First-principles data

With rev-vdW-DF2, we obtain for the band of the rock of CH3 bonded to Ga (the higher in wavenumber of 2 such; 2 modes per cell) at the reacting site after the step Hf-O-H* + GaMe3 → Hf-O-GaMe2* + CH4 (earlier: HfCl4 binds at O-H and loses Cl as HCl, then H2O replaces the grafted group's Cl with OH, releasing HCl (three times)) on Q³ α-cristobalite SiO2(101) surface (4.9 SiOH nm⁻²) (1.6 nm² per periodic cell) (remark: not checked against measurements; the product may have lower forms) a per-cell infrared absorption intensity for light polarized normal to the surface of 29 km/mol.
Calculations on the band of the Si-N stretch of NH2 bonded to Si (mixed with the motion of the slab's own bonds; one mode per cell) at the reacting site after the step N-H* + SiMe3(NMe2) → N-SiMe3* + HNMe2 on β-Si3N4(10-10) with 4.5 NH2 and 4.5 NH per nm² (1.3 nm² cell) with HSE06-D3(BJ) (remark: not checked against measurements; the product may have lower forms) yield a per-cell infrared absorption intensity for light polarized normal to the surface of 7.1 km/mol.
Calculations on the band of the symmetric C-H stretch of CH3 bonded to Al (the higher in wavenumber of 2 such; one mode per cell) at the reacting site before the step AlMe2* → AlMe* + Me* (earlier: AlMe3 monomer dissociates at its bond to Me) on bare amorphous InGaZnO4 (1.2 nm² per periodic cell) with rev-vdW-DF2 (remark: not checked against measurements; one small patch, and a learned potential made the glass) yield a per-cell infrared absorption intensity for light polarized normal to the surface of 5.9 km/mol.
With rev-vdW-DF2, we obtain for the band of the skeletal bend at C bonded to three C and Hf (mixed with the motion of the slab's own bonds; the lower in wavenumber of 2 such; 2 modes per cell) at the reacting site after the step Si-H* + Hf(MeCp)2Me(OMe) → Si-Hf(MeCp)2(OMe)* + CH4 on Si(100)-(2×1) with the dangling bond of each dimer atom saturated by H (1.2 nm² per periodic cell) (remark: not checked against measurements; the product may have lower forms; less sure, as it couples to atoms that were held) a per-cell infrared absorption intensity for light polarized normal to the surface of 0.3 km/mol.
With r2SCAN+rVV10, we obtain for the band of the C-C stretch of CH2 bonded to C and Si (mixed with the C-C stretch of CH3 bonded to C; rock of CH3 bonded to C; the lower in wavenumber of 2 such; one mode per cell) at the reacting site after the step O-H* + Si(nPr)Cl3 → O-Si(nPr)Cl2* + HCl on hydroxylated monoclinic HfO2(-111), with 2.3 terminal OH and 2.3 bridging OH per nm² (1.3 nm² cell) (remark: not checked against measurements; the product may have lower forms) a per-cell infrared absorption intensity for light polarized normal to the surface of 12 km/mol.